We ran harmonic transition-state theory on optB88-vdW//rev-vdW-DF2 on breakdown of SiH(CH₃)₃* into SiH(CH₃)₂* and CH₃* on an Ru(0001) surface carrying a preadsorbed Si layer of 11.8 atoms per nm² (slab cell with a surface area of 1.02 nm²) (remark: the same calculation in rev-vdW-DF2 missed its lab check on clean surfaces' barriers; the barrier may be too high, as the path starts above the reactants' lowest state; counts from the reactant's rearranged layer; the top may be too high, as its layer is in a higher form than the reactant's; may be too fast, as any rise to the separated fragments isn't counted) and found that its log10 of the reaction probability per collision from the gas (300 °C) is -12.3.

When the elementary step SiH₂I₂* → SiHI₂* + H* over the silicon-terminated (021) facet of C49-phase TiSi₂ (axis convention a < c < b) is calculated with harmonic transition-state theory on RPBE//rev-vdW-DF2 (remark: it probably has a faster way to split; the saddle is mainly another motion than the bond's breaking; further bonds break past the saddle), the log10 of the reaction probability per collision from the gas (300 °C) is -10.1.

We ran harmonic transition-state theory on r2SCAN+rVV10//rev-vdW-DF2 on MoOCl₄(a) → MoCl₄(a) + O(a) on the Mo(110) surface with a preadsorbed chlorine density of 8.0 atoms/nm² (slab cell with a surface area of 1.12 nm²) (remark: the same calculation in rev-vdW-DF2 missed its lab check on clean surfaces' barriers; the layer rearranges into a higher form than its reference, and a lower one may exist; any barrier to entering the layer is left out; may be too fast, as any rise to the separated fragments isn't counted) and found that its log10 of the reaction probability per collision from the gas (300 °C, if the layer doesn't block it) is 0.0.

When the decomposition of adsorbed Al(CH₃)₃ to adsorbed Al(CH₃)₂ and CH₃ over Al/Sc-terminated Al₃Sc(111) with 10.3 preadsorbed scandium atoms per square nanometer (slab cell with a surface area of 1.16 nm²) is calculated with harmonic transition-state theory on RPBE//rev-vdW-DF2 (remark: the barrier may be too high, as the path starts above the reactants' lowest state; may be too fast, as any rise to the separated fragments isn't counted), the log10 of the reaction probability per collision from the gas (300 °C) is 0.0.

We ran harmonic transition-state theory on r2SCAN+rVV10//rev-vdW-DF2 on breakdown of RhCl(PF₃)₂* into RhCl(PF₃)* and PF₃* on an Rh(111) surface carrying a preadsorbed H layer of 5.1 atoms per nm² (slab cell with a surface area of 1.57 nm²) (remark: the same calculation in rev-vdW-DF2 missed its lab check on clean surfaces' barriers; the slab's lower magnetic state isn't used; may be too fast, as any rise to the separated fragments isn't counted) and found that its log10 of the reaction probability per collision from the gas (300 °C, if the layer doesn't block it) is 0.0.

We ran harmonic transition-state theory on RPBE//rev-vdW-DF2 on I atom transfer from adsorbed SiH₂I₂ to the Si-terminated NbSi₂(10-12) surface, leaving SiH₂I* (remark: it probably has a faster way to split) and found that its log10 of the reaction probability per collision from the gas (300 °C) is -2.2.

When CH₃OH(a) → CH₂OH(a) + H(a) on the Ir(111) surface with a preadsorbed fluorine density of 3.9 atoms/nm² (slab cell with a surface area of 1.03 nm²) is calculated with harmonic transition-state theory on optB88-vdW//rev-vdW-DF2 (remark: the same calculation in rev-vdW-DF2 missed its lab check on clean surfaces' barriers; any barrier to entering the layer is left out), the log10 of the reaction probability per collision from the gas (300 °C, if the layer doesn't block it) is 0.0.

When bond scission in SiBrI₃* yielding SiI₃* + Br* on Si-terminated TiSi(210) (axes chosen so that b < c < a) is calculated with harmonic transition-state theory on optB88-vdW//rev-vdW-DF2 (remark: the same calculation in rev-vdW-DF2 missed its lab check on barriers; it probably has a faster way to split; no saddle was found on the path), the log10 of the reaction probability per collision from the gas (300 °C) is 0.0.

We ran harmonic transition-state theory on RPBE//rev-vdW-DF2 on the reaction CO2* → CO* + O* on Al/Ni-terminated NiAl(110) precovered with 4.3 CO per nm² (0.94 nm² cell) (remark: any barrier to entering the layer is left out; the saddle is mainly another motion than the bond's breaking) and found that its log10 of the reaction probability per collision from the gas (300 °C, if the layer doesn't block it) is -9.0.

When the reaction Cu(dmap)2* → Cu(CH3N(CH3)CH2C(CH3)O)(dmap)* + H* on Al-terminated θ-CuAl2(001) precovered with 21.9 Cu per nm² (1.83 nm² cell, dmap: 1-dimethylamino-2-propoxide) is calculated with harmonic transition-state theory on r2SCAN+rVV10//rev-vdW-DF2 (remark: the same calculation in rev-vdW-DF2 missed its lab check on clean surfaces' barriers; the layer has a lower arrangement that the search missed; the barrier may be far too high, as the path may not begin at the reactant's lowest pose; the surface itself rearranges; the layer rearranges into a lower form than its reference; the layer is metastable; may be too fast, as any rise to the separated fragments isn't counted), the log10 of the reaction probability per collision from the gas (300 °C) is 0.0.

We ran harmonic transition-state theory on RPBE//rev-vdW-DF2 on the reaction MoH2Cp2* → MoHCp2* + H* on Si-terminated tetragonal MoSi2(112) precovered with 15.7 Si per nm² (slab cell with a surface area of 1.65 nm²) (remark: the barrier may be far too high, as the path may not begin at the reactant's lowest pose; the search may have missed a lower arrangement of the layer; the layer is metastable; may be too fast, as any rise to the separated fragments isn't counted) and found that its log10 of the reaction probability per collision from the gas (300 °C) is -11.3.

When CH₃OH* → CH₃* + OH* on the Sc/Si-terminated ScSi(010) surface (lattice parameters c < a < b) is calculated with harmonic transition-state theory on optB88-vdW//rev-vdW-DF2 (remark: the same calculation in rev-vdW-DF2 missed its lab check on barriers), the log10 of the reaction probability per collision from the gas (300 °C) is -1.0.

We ran harmonic transition-state theory on RPBE//rev-vdW-DF2 on Al(C₂H₅)₃* → Al(C₂H₅)₂* + C₂H₅* on Al-terminated RuAl(100) with 14.9 preadsorbed Al atoms/nm² (slab cell with a surface area of 1.07 nm²) (remark: the layer is metastable; no saddle, as the path falls straight to the products; may be too fast, as any rise to the separated fragments isn't counted) and found that its log10 of the reaction probability per collision from the gas (300 °C) is -4.8.

When the elementary step SiClI₃* → SiI₃* + Cl* on the Si-terminated (011) surface of MnP-type RhSi (axes b < a < c) is calculated with harmonic transition-state theory on RPBE//rev-vdW-DF2 (remark: the path may rise further; only an estimate, as no saddle converged; a reactant or product has no intact minimum), the log10 of the reaction probability per collision from the gas (300 °C) is -9.0.

When AlF₂I* → AlFI* + F* on Al/Rh-terminated RhAl(110) is calculated with harmonic transition-state theory on r2SCAN+rVV10//rev-vdW-DF2 (remark: the same calculation in rev-vdW-DF2 missed its lab check on barriers), the log10 of the reaction probability per collision from the gas (300 °C) is 0.0.

We ran harmonic transition-state theory on r2SCAN+rVV10//rev-vdW-DF2 on SiHCl₃* dissociation to SiCl₃* and H* on the Co/Si-terminated CoSi(100) surface at a preadsorbed O coverage of 7.7 nm⁻² (slab cell with a surface area of 1.17 nm²) (remark: the same calculation in rev-vdW-DF2 missed its lab check on clean surfaces' barriers; the layer has a lower arrangement that the search missed; the surface itself rearranges; the energy of spin polarization is rev-vdW-DF2's; counts from the reactant's rearranged layer; the barrier may be too low, as DFT didn't follow the whole path; the slab's lower magnetic state isn't used) and found that its log10 of the reaction probability per collision from the gas (300 °C, if the layer doesn't block it) is 0.0.